Simulation summary

compound  symmetry  system  theory  remark  result
Ru(acac)2(CO)2 adsorbed on Ru(0001) precovered with 5.0 CH3 per nm²  -  1.59 nm² cell, acac: acetylacetonate  rev-vdW-DF2  -  shortest adsorbate-surface Ru-Ru bond length 2.95 Å; shortest C–Ru bond length between adsorbate and surface 1.90 Å; shortest O–Ru bond length between adsorbate and surface 2.05 Å; r<sub>max</sub>(C–C), adsorbate-internal bonds 1.52 Å; r<sub>max</sub>(Ru–O), adsorbate-internal bonds 2.13 Å; r<sub>max</sub>(C–O), adsorbate-internal bonds 1.40 Å
a Ge vacancy near the interface of SiO2 on relaxed Si0.25Ge0.75(001)  -  3.3 Å into the Si0.25Ge0.75 from interface 2, at a site bonded to 3 Ge + 1 Si  TASK  one site in one model; one charge is only metastable; the defect moves or rebonds away from this site; a nearby site is lower; a lower state of another sort isn't counted; its rebonding leaves an atom further out short of a bond; not converged with the cell's size; the same calculation in HSE06 missed its lab check  defect transition level (-2/-4) above E<sub>V</sub> of Si<sub>0.25</sub>Ge<sub>0.75</sub> 0.86 eV
amorphous GaZnO_x (Ga/Zn = 1/2)  -  O atom (bonded to 1 Ga and 3 Zn; 3.27 Å from the defect) at interstitial H (charge -1; as a hydroxyl; nearest metals Zn at 2.4 Å, Ga at 2.6 Å, Zn at 2.6 Å, Ga at 2.6 Å and Zn at 3.0 Å)  HSE06 on r2SCAN geometries  such values missed their lab check; a learned potential made the glass; metals trap two of the electrons, and in HSE06 such forms are almost never as stable as charge +1  electric quadrupole coupling constant C_Q of the O-17 nucleus 2.21 MHz
cubic GaAs  -  defect pair of B at the Ga position and an As vacancy, charge 0, spin 1/2, about Cs symmetry, nucleus: Ga with 4 As at 2.45 to 2.49 Å, 3.92 Å from the atom with the most spin, mean of 2 alike  DD-PBE0 on HSE06 geometries  this charge is never the stable one  ∫(ρ↑ − ρ↓) dV over the atom's Voronoi cell 0.006 electrons
gas-phase ion-pair formation e⁻ + BMe3(NMe3) → BMe2(NMe3)⁺ + CH3⁻ + e⁻  -  -  CCSD(T)//ωB97X-D3(BJ)  not checked against measurements  thermochemical threshold E<sub>th</sub>(0 K) 8.22 eV
hexagonal La<sub>2</sub>O<sub>3</sub>  P-3m1  defect pair of F at the O position and Si at the La position, q = 0, 4-fold coordinated O site, C1 symmetry (nearly Cs)  DFT (r2SCAN)  -  ⟨d(Si–O)⟩ over 2 O neighbors of the defect Si 1.727 Å; ⟨d(F–La)⟩ over 3 La neighbors of the defect F 2.469 Å; net spin magnetic moment 0 μ_B
clean (100) surface of silicon with buckled dimers in a p(2×2) arrangement  -  one impact of a neutral 25 eV F atom, at normal incidence, lateral offsets 1.79 Å from Si at the top and 0.84 Å from Si 1.4 Å down from the top, surface at 0 K  r2SCAN molecular dynamics  one trajectory, not a mean  kinetic energy of all atoms neither sputtered nor reflected at the end of the run (581 fs) 8.02 eV; potential energy change at the end of the simulation (581 fs) 4.93 eV; total energy absorbed by the damping that represents the bulk at the final time of 581 fs 11.89 eV
CH<sub>3</sub>CHI on Cl-precovered Ir(111) (7.8 Cl/nm²)  -  supercell area of 1.03 nm²  r2SCAN+rVV10//rev-vdW-DF2  the same calculation in rev-vdW-DF2 missed its lab check on clean surfaces; the search may have missed a lower arrangement of the layer  energy of formation from CH<sub>4</sub>(g), HI(g) and H<sub>2</sub>(g) 1.74 eV
OH-terminated α-cristobalite SiO<sub>2</sub>(101) with 4.9 single Si-OH groups per nm²  -  band of the O-H stretch of weakly hydrogen-bonded OH bonded to Si (the higher in wavenumber of 2 such; one mode per cell) at the reacting site after the step O-Ru(C5H5)* + H2O + H2O → O-Ru(OH)* + CpH + H2O (earlier: RuCp2 binds at O-H and loses Cp as CpH), 1.6 nm² surface cell  r2SCAN+rVV10  not checked against measurements; the product may have lower forms  infrared band strength per cell for out-of-plane polarisation 18 km/mol
tetragonal TiSrO<sub>3</sub>  I4/mcm  defect pair of Mg at the Ti position and an O vacancy, charge +1, spin 1/2, on the O site with 4 Sr and 2 Ti at a mean 2.49 Å, about C1 symmetry, nucleus: Mg with 5 O at 1.94 to 2.01 Å, part of the defect, 4.21 Å from the atom with the most spin  DD-PBE0 on HSE06 geometries  this charge is never the stable one; some of the distortion may be the host's own  ²⁵Mg NQCC 9.77 MHz; ∫(ρ↑ − ρ↓) dV over the atom's Voronoi cell 0.000 electrons
cubic Y<sub>2</sub>O<sub>3</sub>  -  Si at the Y position, Y site with O coordination number 6 and average bond distance 2.28 Å, supercell moment 0 μB for charge -1, 1 μB for charge -2, metastable atomic arrangement for charge -2  hybrid DFT (HSE06)  it has rearranged away from the named sites; the host also self-traps holes; such energies were too low in their lab check  vertical PL energy, valence band hole captured by the defect at q = -2 4.34 eV
Nb<sub>4</sub>N<sub>3</sub>  I4/mmm  Ti in an interstitial position  DFT (r2SCAN)  not checked against measurements  solution energy of Ti relative to bulk Ti 5.62 eV
H-loss step CH<sub>3</sub>NH* → CH<sub>3</sub>N* + H* on the ScSi(010) slab (Sc/Si-terminated, bulk cell edges c < a < b)  -  -  rev-vdW-DF2  this method missed its lab check  E<sub>a</sub> from the adsorbed reactant 1.56 eV
Ta<sub>2</sub>C  P-3m1  Sc diffusion via vacancies, at a Ta lattice site with a paired Ta vacancy, rich limits bounded by the pure elements or by spontaneously forming vacancies, no competing compounds included  DFT (r2SCAN)  this method missed its lab check; diffusion in real samples may be far faster  activation energy of diffusion with equilibrium vacancies, Ta-rich 8.68 eV; activation energy of diffusion with equilibrium vacancies, C-rich 7.58 eV
the transition state of the gas-phase ligand exchange Ru(acac)2(CO)2 + BH3 → RuH(acac)(CO)2 + BH2OC(CH3)(CHC(CH3)(O))  -  singlet path, step 1 of 2; acac: acetylacetonate  ωB97X-V  -  abs(ν<sub>imag</sub>) 227 1/cm; sum of Hirshfeld charges on the atoms of the first reactant 0.37 e
amorphous InGaZnO_x (In/Ga/Zn molar ratio 1/3/6)  -  O atom (bonded to 1 In, 1 Ga and 2 Zn at 1.88 to 2.18 Å), non-defective cell, melt-quench realization 5  LAK on r2SCAN geometries  such values missed their lab check; a learned potential made the glass  electric quadrupole coupling constant C_Q of the O-17 nucleus 2.27 MHz
homogeneous gas reaction in which GeCl(CH<sub>3</sub>)<sub>3</sub> and Al(CH<sub>3</sub>)<sub>3</sub> swap ligands to yield Ge(CH<sub>3</sub>)<sub>4</sub> and Al(CH<sub>3</sub>)<sub>2</sub>Cl  -  -  CCSD(T)//ωB97X-D3(BJ)  not checked against measurements  ΔH<sub>rxn</sub> at 298 K -70.9 kJ mol⁻¹
gas-phase ion-pair formation e⁻ + SbCl2(NHtBu) → SbCl(NHtBu)⁺ + Cl⁻ + e⁻  -  -  r2SCAN-D4//ωB97X-D3(BJ)  not checked against measurements  thermochemical threshold E<sub>th</sub>(0 K) 6.66 eV
m-HfO<sub>2</sub>(-111) surface with mixed hydroxylation, 2.3 bridging and 2.3 terminal OH per nm²  -  reaction Cr(CO)6 → Cr(CO)5* + CO (neutral ligand's displacement), 1.31 nm² supercell  rev-vdW-DF2//r2SCAN+rVV10  not checked against measurements; a more strongly bound state lies off this path; the barrier may be largely the molecule's release from another site  E<sub>a</sub> (relative to the adsorbed state) 1.56 eV; max(E<sub>j</sub> − E<sub>i</sub>) over all states i and later states j of the reaction path, including the desorbed state 1.56 eV
(110)-oriented BaTiO<sub>3</sub>/CaTiO<sub>3</sub> perovskite superlattice  -  1 and 1 cation planes in turn, stress-free, space group Amm2, pseudocubic axes a ≤ b, single domain at 0 K and fixed strain  r2SCAN+rVV10 with PBEsol's Born charges and ε∞  this method missed its lab check; functionals give different forms of the perovskite cell; the cell is polar, so this may be a frozen ferroelectric's response  average static dielectric constant 37.4; static permittivity ε<sub>⊥</sub> perpendicular to the layers 33.0; static dielectric constant along a 46.4; static dielectric constant along b 16.7; static dielectric constant along c 49.2
reaction RhCp(CO)2* → Rh(cyclo[CCHCHCHCH])(CO)2* + H* on Rh(211) precovered with 7.9 NH per nm²  -  supercell area of 1.78 nm²  rev-vdW-DF2  the barrier may be too low, as DFT didn't follow the whole path; DFT didn't follow the whole path; the saddle is mainly another motion than the bond's breaking  carbon-hydrogen distance in the activated complex (bond being broken) 2.15 Å; modulus of the imaginary harmonic frequency of the transition structure on a rigid slab 223 1/cm; q<sub>Bader</sub>(ads) at the TS -0.70 e; ZPE correction to the forward barrier -0.08 eV
Cl interstitial in amorphous InGaZnO<sub>4</sub>  -  at a site where it rests at charge -1 as a chloride ion, with Cl bonded to In at 2.58 Å, Fermi level at the conduction band minimum, against ½Cl2  hybrid DFT (HSE06)  a learned potential made the glass; not checked against measurements; one site in one model  charged-state formation energy (q = -1) -1.30 eV
β-Si<sub>3</sub>N<sub>4</sub>  P6<sub>3</sub>/m  Rh at the Si position, charge -2, spin 3/2, about Cs symmetry, nucleus: N with 2 Si at 1.64 to 1.65 Å and 1 Rh at 2.00 Å, 2.0 Å from the atom with the most spin  hybrid DFT (HSE06)  -  p-orbital spin population in the atom's PAW sphere 0.093 electrons
2H-MoS<sub>2</sub>  -  defect pair of N at the S position and Nb at the Mo position, 2H polytype, at the measured lattice, charge -1, Cs symmetry, local vibrational mode: the highest of 4  DFT (r2SCAN)  -  proportion of the vibrational mode's kinetic energy localised on the nitrogen of the defect 0.87; squared amplitude of the normalized mass-weighted eigenvector on a Mo atom 2.00 Å from the defect N 0.03; squared amplitude of the normalized mass-weighted eigenvector on a Mo atom 2.01 Å from the defect N 0.03; squared amplitude of the normalized mass-weighted eigenvector on a Nb atom 2.03 Å from the defect N 0.03; angle of the mode eigenvector to the crystallographic c axis at the defect's nitrogen atom 3 degrees
a regular Al-O bond near the interface of Al2O3 on As-terminated In0.5Ga0.5As(001)  -  1.0 Å into the amorphous Al2O3 from interface 1, the upper As-terminated (001) face of In0.5Ga0.5As against Al2O3, total charge 0, reaction: Al-O + HCl → Al-Cl + H-O  HISS  one path at one site in one model; the bonds that change differ from those named; an end point may not be fully relaxed; the path dips below its start; not checked against measurements  ΔE = E<sub>final</sub> − E<sub>initial</sub> -0.54 eV
hydroxylated m-ZrO<sub>2</sub>(-111) slab with 4.5 bridge-bonded OH per nm² of surface  -  N atom (in C6H18N3Ti; bonded to 2 C and Ti) of the adsorbed product of the step O-H* + Ti(NMe2)4 → O-Ti(NMe2)3* + HNMe2, at a coverage of 0.75/nm²  r2SCAN on r2SCAN+rVV10 geometries  the product may have lower forms  net Bader charge of the nitrogen atom in the ground state -1.23 e; Q<sub>Bader</sub> of N (final state, incl. core-hole charge) -1.19 e; Bader electrons gained by the adsorbate upon core-hole creation (overestimates the charge transfer) 0.25
bare amorphous Al2O3  -  one impact of a neutral 15 eV Ar atom, incident along the normal, on a line that passes 0.79 Å from O 0.6 Å below the top and 0.88 Å from Al 1.2 Å below the top, slab at 0 K, at the moment of the greatest force on the projectile  r2SCAN molecular dynamics  one trajectory, not a mean; a learned potential made the glass  force felt by the impacting particle 17.0 eV/Å; separation between the projectile and its nearest Al neighbour 1.76 Å; projectile depth d below the host's uppermost atom (d < 0 above it) -0.31 Å
gaseous In2(C2H6NO)2(Et)4 (C2H6NO has SMILES NCC[O-])  -  from the crystal with space group P21/c, 2 formula units per primitive cell, hypothetical packing copied from the Al analogue  rev-vdW-DF2  -  dipole moment 0.40 D; minimum harmonic wave number 20 1/cm; ⟨In–O⟩ 2.236 Å; ⟨In–C⟩ 2.190 Å; ⟨In–N⟩ 2.607 Å
Ge–Ge bond-breaking reaction of NH<sub>4</sub>⁺/HF<sub>2</sub>⁻ with Ge(OH)<sub>3</sub>-GeH<sub>3</sub>, a cluster model for germanium, in water  -  3 additional explicit water molecules, 1 M preassociated etchant, associative pathway  LC-ωPBE-D3(BJ)/SMD//B3LYP-D4  this method missed its lab check; the change with temperature is unreliable; ωB97M-V's barriers for Ge and SiGe are far above those from measured etch rates  log10 of the Eyring rate constant per bond (s⁻¹) at 80 °C and 1 M preassociated etchant -12.8
amorphous GaZnO_x (Ga/Zn = 5/1)  -  Ga atom (bonded to 4 O; 3.15 Å from the defect) at an O vacancy holding one H (charge +1; as H on metal; the missing O was bonded to 3 Ga; nearest metals Ga at 1.6 Å, Ga at 1.9 Å, Ga at 2.3 Å, Ga at 3.2 Å and Ga at 3.6 Å)  DFT (r2SCAN)  such values missed their lab check; a learned potential made the glass; includes a lasting rearrangement of the glass  ⁷¹Ga QCC (C_Q) -14.4 MHz; asymmetry parameter η of the electric field gradient tensor 0.73
clean (2×2)-reconstructed InAs(111)B surface  -  reaction P2(g) → P2* (adsorption of a growth species), 1.92 nm² supercell  HSE06-D3(BJ)//r2SCAN+rVV10  not checked against measurements; a bond of the slab itself opens  energy change on adsorption ΔE -1.08 eV
β-Ga<sub>2</sub>O<sub>3</sub>  -  defect pair of Al at the Ga position and Ca at the Ga position, charge 0, spin 1/2, on the Ga site with 6 O at a mean 2.00 Å and the Ga site with 6 O at a mean 2.00 Å, about C1 symmetry, nucleus: O with 1 Ga at 1.92 Å, 1 Al at 1.96 Å and 1 Ca at 2.32 Å, with the most spin  hybrid DFT (HSE06)  -  ¹⁷O hyperfine coupling (A<sub>xx</sub> + A<sub>yy</sub> + A<sub>zz</sub>)/3 -51.6 MHz; anisotropic ¹⁷O hyperfine coupling constant b (A∥ = a + 2b) -125 MHz; ¹⁷O quadrupole coupling constant -14.0 MHz; η<sub>Q</sub> 0.57; ∫(ρ↑ − ρ↓) dV over the atom's Voronoi cell 0.835 electrons; local s-channel spin population (PAW-sphere projection) 0.013 electrons